First-principles data

strained cells' levels (r2SCAN, without spin-orbit coupling) run on zinc tin oxide (Zn₃Sn₂O₇) (Cmc2₁) finished: holes' deformation potential = 1.4 eV